crystal; system; functional; remark; total electron-impact ionization cross section at 8 eV [Å²]; total electron-impact ionization cross section at 10 eV [Å²]; total electron-impact ionization cross section at 12 eV [Å²]; total electron-impact ionization cross section at 15 eV [Å²]; total electron-impact ionization cross section at 20 eV [Å²]; total electron-impact ionization cross section at 30 eV [Å²]
gaseous LaH(tBu)2; name: bis(tert-butyl)hydridolanthanum; binary-encounter-Bethe (BEB) theory on Hartree-Fock orbitals with an ωB97M-V threshold; not checked against measurements; 0.306; 1.72; 3.22; 5.88; 11.9; 20.3
gaseous Ir(acac)(CO); name: (acetylacetonato)(carbonyl)iridium; binary-encounter-Bethe (BEB) theory on G0W0 levels//ωB97X-D3(BJ); not checked against measurements; 0.119; 1.25; 2.74; 5.21; 10.6; 18.4
gaseous Co(CO); name: carbonylcobalt; binary-encounter-Bethe (BEB) theory on G0W0 levels//ωB97X-D3(BJ); "not checked against measurements; spin-contaminated"; 0.124; 0.591; 1.14; 1.84; 3.22; 5.25
gaseous Cu(NEtMe); name: (ethylmethylamido)copper; binary-encounter-Bethe (BEB) theory on G0W0 levels//ωB97X-D3(BJ); not checked against measurements; 0.188; 0.652; 1.34; 3.02; 6.33; 11.0
gaseous ZrCp2Cl; name: chlorobis(cyclopentadienyl)zirconium; binary-encounter-Bethe (BEB) theory on G0W0 levels//ωB97X-D3(BJ); not checked against measurements; 0.405; 1.33; 3.40; 7.47; 14.6; 24.4
gaseous Hf(allyl)(NMe2)3; name: (allyl)tris(dimethylamido)hafnium; binary-encounter-Bethe (BEB) theory on G0W0 levels//ωB97X-D3(BJ); not checked against measurements; 0.122; 1.65; 3.55; 7.69; 16.6; 29.1
gaseous CuCp(OH2); name: aqua(cyclopentadienyl)copper; binary-encounter-Bethe (BEB) theory on G0W0 levels//ωB97X-D3(BJ); not checked against measurements; 0.298; 1.04; 1.93; 3.97; 7.57; 13.1
gaseous PdCp2; name: bis(cyclopentadienyl)palladium; binary-encounter-Bethe (BEB) theory on G0W0 levels//ωB97X-D3(BJ); "not checked against measurements; a ground state's spin is unsure"; 0.444; 1.70; 3.65; 7.46; 14.1; 23.5